DFT results

r²SCAN shifted to the HSE06 gap run on monoclinic sodium lanthanum plutonium oxide (Na2LaPuO6) [P21/c] finished: direct absorption edge (α = 1 μm⁻¹) = 3.42 eV, calculated E_onset − Eg = 0.10 eV, direct absorption edge (α = 10 μm⁻¹) = 3.51 eV, 589 nm absorption coefficient due to k-conserving transitions = 0.00 per μm, limiting efficiency of a 0.5-micrometre-thick solar cell based on the direct absorption spectrum = 1.6 %
r²SCAN+rVV10 shifted to the HSE06 gap run on triclinic C14H30N8O4Pt [P-1] finished: direct absorption edge (α = 1 μm⁻¹) = 3.62 eV, calculated E_onset − Eg = 0.07 eV, direct absorption edge (α = 10 μm⁻¹) = 3.63 eV, 589 nm absorption coefficient due to k-conserving transitions = 0.00 per μm, limiting efficiency of a 0.5-micrometre-thick solar cell based on the direct absorption spectrum = 0.8 %
r²SCAN shifted to the HSE06 gap run on monoclinic rubidium lithium zirconium oxide (Rb2Li2ZrO4) [C2/m] finished: direct absorption edge (α = 1 μm⁻¹) = 5.47 eV, calculated E_onset − Eg = 0.37 eV, direct absorption edge (α = 10 μm⁻¹) = 6.20 eV, 589 nm absorption coefficient due to k-conserving transitions = 0.00 per μm, limiting efficiency of a 0.5-micrometre-thick solar cell based on the direct absorption spectrum = 0.0 %
r²SCAN shifted to the HSE06 gap run on hexagonal Rb2SiF6 [P63mc] finished: direct absorption edge (α = 1 μm⁻¹) = 10.26 eV, calculated E_onset − Eg = 0.62 eV, direct absorption edge (α = 10 μm⁻¹) = 10.78 eV, 589 nm absorption coefficient due to k-conserving transitions = 0.00 per μm, limiting efficiency of a 0.5-micrometre-thick solar cell based on the direct absorption spectrum = 0.0 %
r²SCAN+U shifted to the HSE06 gap run on trigonal sodium magnesium molybdenum fluoride (NaMgMoF6) [P-31c] finished: direct absorption edge (α = 1 μm⁻¹) = 8.09 eV, calculated E_onset − Eg = 3.51 eV, direct absorption edge (α = 10 μm⁻¹) = 8.23 eV, 589 nm absorption coefficient due to k-conserving transitions = 0.00 per μm, limiting efficiency of a 0.5-micrometre-thick solar cell based on the direct absorption spectrum = 0.0 %
r²SCAN shifted to the HSE06 gap run on monoclinic Pb2As2O7 [C2/m] finished: direct absorption edge (α = 1 μm⁻¹) = 4.07 eV, calculated E_onset − Eg = 0.48 eV, direct absorption edge (α = 10 μm⁻¹) = 4.40 eV, 589 nm absorption coefficient due to k-conserving transitions = 0.00 per μm, limiting efficiency of a 0.5-micrometre-thick solar cell based on the direct absorption spectrum = 0.0 %
r²SCAN+rVV10 shifted to the HSE06 gap run on rhombohedral C21H21OP [R3] finished: direct absorption edge (α = 1 μm⁻¹) = 5.14 eV, calculated E_onset − Eg = 0.12 eV, direct absorption edge (α = 10 μm⁻¹) = 5.21 eV, 589 nm absorption coefficient due to k-conserving transitions = 0.00 per μm, limiting efficiency of a 0.5-micrometre-thick solar cell based on the direct absorption spectrum = 0.0 %
r²SCAN+U+rVV10 shifted to the HSE06 gap run on monoclinic thallium cobalt iridium chloride (TlCoIrCl6) [C2] finished: direct absorption edge (α = 1 μm⁻¹) = 3.34 eV, calculated E_onset − Eg = 0.07 eV, direct absorption edge (α = 10 μm⁻¹) = 3.79 eV, 589 nm absorption coefficient due to k-conserving transitions = 0.00 per μm, limiting efficiency of a 0.5-micrometre-thick solar cell based on the direct absorption spectrum = 1.9 %
r²SCAN+U shifted to the HSE06 gap run on triclinic V4O3F9 [P1] finished: direct absorption edge (α = 1 μm⁻¹) = 3.02 eV, calculated E_onset − Eg = 0.19 eV, direct absorption edge (α = 10 μm⁻¹) = 3.10 eV, 589 nm absorption coefficient due to k-conserving transitions = 0.00 per μm, limiting efficiency of a 0.5-micrometre-thick solar cell based on the direct absorption spectrum = 3.9 %
r²SCAN+rVV10 shifted to the HSE06 gap run on C8H12BrNO3 [P1] finished: direct absorption edge (α = 1 μm⁻¹) = 4.56 eV, calculated E_onset − Eg = 0.02 eV, direct absorption edge (α = 10 μm⁻¹) = 4.85 eV, 589 nm absorption coefficient due to k-conserving transitions = 0.00 per μm, limiting efficiency of a 0.5-micrometre-thick solar cell based on the direct absorption spectrum = 0.0 %
r²SCAN shifted to the HSE06 gap run on Li5AsS4Br2 [Amm2] finished: direct absorption edge (α = 1 μm⁻¹) = 3.57 eV, calculated E_onset − Eg = 0.35 eV, direct absorption edge (α = 10 μm⁻¹) = 3.96 eV, 589 nm absorption coefficient due to k-conserving transitions = 0.00 per μm, limiting efficiency of a 0.5-micrometre-thick solar cell based on the direct absorption spectrum = 1.2 %
r²SCAN+rVV10 shifted to the HSE06 gap run on monoclinic thallium mercury bromide (TlHgBr3) [P21/m] finished: direct absorption edge (α = 1 μm⁻¹) = 3.19 eV, calculated E_onset − Eg = 0.31 eV, direct absorption edge (α = 10 μm⁻¹) = 3.50 eV, 589 nm absorption coefficient due to k-conserving transitions = 0.00 per μm, limiting efficiency of a 0.5-micrometre-thick solar cell based on the direct absorption spectrum = 2.7 %
r²SCAN shifted to the HSE06 gap run on hexagonal NaLiCO3 [P-62m] finished: direct absorption edge (α = 1 μm⁻¹) = 7.57 eV, calculated E_onset − Eg = 1.26 eV, direct absorption edge (α = 10 μm⁻¹) = 8.19 eV, 589 nm absorption coefficient due to k-conserving transitions = 0.00 per μm, limiting efficiency of a 0.5-micrometre-thick solar cell based on the direct absorption spectrum = 0.0 %
r²SCAN+rVV10 shifted to the HSE06 gap run on triclinic potassium zirconium sulfide (K4ZrS4) [P-1] finished: direct absorption edge (α = 1 μm⁻¹) = 4.25 eV, calculated E_onset − Eg = 0.12 eV, direct absorption edge (α = 10 μm⁻¹) = 4.36 eV, 589 nm absorption coefficient due to k-conserving transitions = 0.00 per μm, limiting efficiency of a 0.5-micrometre-thick solar cell based on the direct absorption spectrum = 0.0 %
r²SCAN+rVV10 shifted to the HSE06 gap run on C22H32NiO4P2S4 [P-1] finished: direct absorption edge (α = 1 μm⁻¹) = 4.59 eV, calculated E_onset − Eg = 1.04 eV, direct absorption edge (α = 10 μm⁻¹) = 4.86 eV, 589 nm absorption coefficient due to k-conserving transitions = 0.00 per μm, limiting efficiency of a 0.5-micrometre-thick solar cell based on the direct absorption spectrum = 0.0 %
r²SCAN+rVV10 shifted to the HSE06 gap run on orthorhombic C10H6O4 [Fdd2] finished: direct absorption edge (α = 1 μm⁻¹) = 3.28 eV, calculated E_onset − Eg = 0.40 eV, direct absorption edge (α = 10 μm⁻¹) = 3.49 eV, 589 nm absorption coefficient due to k-conserving transitions = 0.00 per μm, limiting efficiency of a 0.5-micrometre-thick solar cell based on the direct absorption spectrum = 2.0 %
r²SCAN shifted to the HSE06 gap run on monoclinic potassium lithium molybdenum oxide (KLiMoO4) [Cc] finished: direct absorption edge (α = 1 μm⁻¹) = 6.15 eV, calculated E_onset − Eg = 0.00 eV, direct absorption edge (α = 10 μm⁻¹) = 6.20 eV, 589 nm absorption coefficient due to k-conserving transitions = 0.00 per μm, limiting efficiency of a 0.5-micrometre-thick solar cell based on the direct absorption spectrum = 0.0 %
r²SCAN+rVV10 shifted to the HSE06 gap run on tetragonal C7H4CuNS2 [I-4] finished: direct absorption edge (α = 1 μm⁻¹) = 3.28 eV, calculated E_onset − Eg = 0.03 eV, direct absorption edge (α = 10 μm⁻¹) = 3.33 eV, 589 nm absorption coefficient due to k-conserving transitions = 0.00 per μm, limiting efficiency of a 0.5-micrometre-thick solar cell based on the direct absorption spectrum = 2.3 %
r²SCAN shifted to the HSE06 gap run on tetragonal tungsten bronze K2LaTa5O15 finished: direct absorption edge (α = 1 μm⁻¹) = 4.68 eV, calculated E_onset − Eg = 0.61 eV, direct absorption edge (α = 10 μm⁻¹) = 4.97 eV, 589 nm absorption coefficient due to k-conserving transitions = 0.00 per μm, limiting efficiency of a 0.5-micrometre-thick solar cell based on the direct absorption spectrum = 0.0 %
r²SCAN+rVV10 shifted to the HSE06 gap run on orthorhombic HoSI [Pmmn] (remark: 4f levels left out) finished: direct absorption edge (α = 1 μm⁻¹) = 3.79 eV, calculated E_onset − Eg = 0.33 eV, direct absorption edge (α = 10 μm⁻¹) = 3.99 eV, 589 nm absorption coefficient due to k-conserving transitions = 0.00 per μm, limiting efficiency of a 0.5-micrometre-thick solar cell based on the direct absorption spectrum = 0.3 %
r²SCAN+U shifted to the HSE06 gap run on monoclinic rubidium manganese fluoride (RbMnF4) [P21/c] finished: direct absorption edge (α = 1 μm⁻¹) = 3.78 eV, calculated E_onset − Eg = 0.02 eV, direct absorption edge (α = 10 μm⁻¹) = 3.83 eV, 589 nm absorption coefficient due to k-conserving transitions = 0.00 per μm, limiting efficiency of a 0.5-micrometre-thick solar cell based on the direct absorption spectrum = 0.3 %
r²SCAN+U shifted to the HSE06 gap run on orthorhombic sodium titanium chloride (Na2TiCl4) [Pbam] finished: direct absorption edge (α = 1 μm⁻¹) = 3.95 eV, calculated E_onset − Eg = 1.00 eV, direct absorption edge (α = 10 μm⁻¹) = 6.25 eV, 589 nm absorption coefficient due to k-conserving transitions = 0.00 per μm, limiting efficiency of a 0.5-micrometre-thick solar cell based on the direct absorption spectrum = 0.6 %
r²SCAN shifted to the HSE06 gap run on trigonal RbTl3(SeO4)2 [P-3m1] finished: direct absorption edge (α = 1 μm⁻¹) = 4.54 eV, calculated E_onset − Eg = 0.03 eV, direct absorption edge (α = 10 μm⁻¹) = 5.22 eV, 589 nm absorption coefficient due to k-conserving transitions = 0.00 per μm, limiting efficiency of a 0.5-micrometre-thick solar cell based on the direct absorption spectrum = 0.0 %
r²SCAN+U shifted to the HSE06 gap run on triclinic CrV3Sb2(PO4)6 [P1] finished: direct absorption edge (α = 1 μm⁻¹) = 3.20 eV, calculated E_onset − Eg = 0.17 eV, direct absorption edge (α = 10 μm⁻¹) = 5.34 eV, 589 nm absorption coefficient due to k-conserving transitions = 0.00 per μm, limiting efficiency of a 0.5-micrometre-thick solar cell based on the direct absorption spectrum = 1.4 %
r²SCAN+rVV10 shifted to the HSE06 gap run on C34H20CaO8 [P-1] finished: direct absorption edge (α = 1 μm⁻¹) = 3.46 eV, calculated E_onset − Eg = 0.11 eV, direct absorption edge (α = 10 μm⁻¹) = 3.46 eV, 589 nm absorption coefficient due to k-conserving transitions = 0.00 per μm, limiting efficiency of a 0.5-micrometre-thick solar cell based on the direct absorption spectrum = 0.7 %
r²SCAN+rVV10 shifted to the HSE06 gap run on C9H4N2O4Pb [P21/c] finished: direct absorption edge (α = 1 μm⁻¹) = 4.05 eV, calculated E_onset − Eg = 0.00 eV, direct absorption edge (α = 10 μm⁻¹) = 4.38 eV, 589 nm absorption coefficient due to k-conserving transitions = 0.00 per μm, limiting efficiency of a 0.5-micrometre-thick solar cell based on the direct absorption spectrum = 0.0 %
r²SCAN shifted to the HSE06 gap run on monoclinic Na3AlB4O9 [P21/m] finished: direct absorption edge (α = 1 μm⁻¹) = 7.42 eV, calculated E_onset − Eg = 0.66 eV, direct absorption edge (α = 10 μm⁻¹) = 8.38 eV, 589 nm absorption coefficient due to k-conserving transitions = 0.00 per μm, limiting efficiency of a 0.5-micrometre-thick solar cell based on the direct absorption spectrum = 0.0 %
r²SCAN+rVV10 shifted to the HSE06 gap run on KLiPtCl6 [P312] finished: direct absorption edge (α = 1 μm⁻¹) = 3.53 eV, calculated E_onset − Eg = 0.07 eV, direct absorption edge (α = 10 μm⁻¹) = 3.65 eV, 589 nm absorption coefficient due to k-conserving transitions = 0.00 per μm, limiting efficiency of a 0.5-micrometre-thick solar cell based on the direct absorption spectrum = 1.2 %
r²SCAN shifted to the HSE06 gap run on trigonal cesium barium chromium hydride (CsBaCrH6) [P3m1] finished: direct absorption edge (α = 1 μm⁻¹) = 4.36 eV, calculated E_onset − Eg = 0.15 eV, direct absorption edge (α = 10 μm⁻¹) = 4.98 eV, 589 nm absorption coefficient due to k-conserving transitions = 0.00 per μm, limiting efficiency of a 0.5-micrometre-thick solar cell based on the direct absorption spectrum = 0.0 %
r²SCAN+rVV10 shifted to the HSE06 gap run on C10H16ClNO [P21] finished: direct absorption edge (α = 1 μm⁻¹) = 5.17 eV, calculated E_onset − Eg = 0.00 eV, direct absorption edge (α = 10 μm⁻¹) = 5.51 eV, 589 nm absorption coefficient due to k-conserving transitions = 0.00 per μm, limiting efficiency of a 0.5-micrometre-thick solar cell based on the direct absorption spectrum = 0.0 %
r²SCAN shifted to the HSE06 gap run on trigonal actinium tin ruthenium oxide (AcSnRuO6) [P-31c] finished: direct absorption edge (α = 1 μm⁻¹) = 2.89 eV, calculated E_onset − Eg = 0.21 eV, direct absorption edge (α = 10 μm⁻¹) = 3.16 eV, 589 nm absorption coefficient due to k-conserving transitions = 0.00 per μm, limiting efficiency of a 0.5-micrometre-thick solar cell based on the direct absorption spectrum = 5.5 %
r²SCAN shifted to the HSE06 gap run on rhombohedral Li2Zn(CO3)2 [R-3] finished: direct absorption edge (α = 1 μm⁻¹) = 6.67 eV, calculated E_onset − Eg = 0.92 eV, direct absorption edge (α = 10 μm⁻¹) = 7.06 eV, 589 nm absorption coefficient due to k-conserving transitions = 0.00 per μm, limiting efficiency of a 0.5-micrometre-thick solar cell based on the direct absorption spectrum = 0.0 %